Calculated properties

With LDA, we obtain for the Ca₂NiCuSn₄ (110) surface (Amm2, No. 38) (7.8 Å film) a computed band gap Eg of 0.00 eV.